Simulation summary

Q: What does transition-state theory on HSE06-D3(BJ)//r²SCAN+rVV10 give for the reaction aniline → NHPh* + H* (by N-H scission, opening one of the surface's Si-O bonds) on methylated amorphous SiO2 (a model of SiOCH), with 2.8 Si-CH3 and 1.4 OH per nm² (1.45 nm² cell, gas at 10 Pa) (remark: r2SCAN+rVV10 missed its lab check on sticking probabilities; one patch of a glass that a learned potential made; the product can fall back, so it assumes a further step that takes 1 s; the slab may have a lower form)?
A: The log10(net TOF / s⁻¹) at 150 °C, without competing reactions is -7.1, the log10(net TOF / s⁻¹) at 250 °C, without competing reactions is -8.3, the log10(net TOF / s⁻¹) at 350 °C, without competing reactions is -9.1 and the log10(net TOF / s⁻¹) at 450 °C, without competing reactions is -9.7.

Task: estimate the CCSD(T)//ωB97X-D3(BJ) result for CFBr⁺ formation from gas-phase CHFBr (e⁻ + CHFBr → CFBr⁺ + H + 2e⁻) (remark: not checked against measurements).
Answer: minimum energy thermochemically required for the reaction at 0 K 13.07 eV

Q: What does ωB97X-D3(BJ) give for gaseous Hf(NMe2)(OMe)⁻ (doublet, anion of: (dimethylamido)(methoxo)hafnium) (remark: more diffuse functions might bind the anion more)?
A: The interatomic distance d(Hf-N) is 2.092 Å, the interatomic distance d(Hf-O) is 1.967 Å and the N-Hf-O bond angle is 142 deg.

Q: What does HSE06+rVV10 on r²SCAN+rVV10 geometries give for one Zn atom on free-standing pristine monolayer 1H-MoTe2 (remark: not checked against measurements)?
A: The Eb for penetration through the sheet, from the landing site is 1.85 eV.

Task: estimate the rev-vdW-DF2 result for MoCl5 adsorbed on Mo(321) precovered with 10.8 H per nm² (1.11 nm² cell) (remark: the layer rearranges into a higher form than its reference, and a lower one may exist; it may split as it lands).
Answer: shortest bond between an Mo atom of the adsorbate and an Mo atom of the surface 2.52 Å, shortest interfacial Cl–Mo bond, adsorbate Cl to surface Mo 2.44 Å and maximum Mo-Cl bond length within the adsorbate 2.69 Å

Task: estimate the ωB97X-D3(BJ) result for the gas-phase protolysis Ir(acac)(cod) + HCl → Ir(cod)Cl + Hacac (Hacac: acetylacetone (enol), acac: acetylacetonate, cod: 1,5-cyclooctadiene).
Answer: ΔSr(T = 298 K, P = 1 bar) 59.4 J/(mol K) and ΔZPE of reaction 9.7 kJ mol⁻¹

Task: estimate the PBE0-D3(BJ)//ωB97X-D3(BJ) result for gaseous IrF3 (name: iridium trifluoride) (remark: not checked against measurements; a ground state's spin is unsure).
Answer: adiabatic ionization potential 10.74 eV, adiabatic electron affinity 2.83 eV and E(neutral) − E(anion) at the anion's equilibrium geometry 3.34 eV

Task: estimate the DD-PBE0 on HSE06 geometries result for Ge on Si's site in Si2N2O [Cmc21] (charge -1, spin 1/2, about C1 symmetry, nucleus: N with 2 Si at 1.69 to 1.70 Å and 1 Ge at 1.89 Å, 1.89 Å from the atom with the most spin) (remark: this charge is never the stable one).
Answer: ¹⁴N isotropic hyperfine coupling constant 24.8 MHz, ¹⁴N anisotropic hyperfine constant b (A∥ = a + 2b) 2.07 MHz, quadrupolar coupling constant CQ for nitrogen-14 -2.40 MHz and integrated spin magnetization in the atom's Voronoi volume 0.046 electrons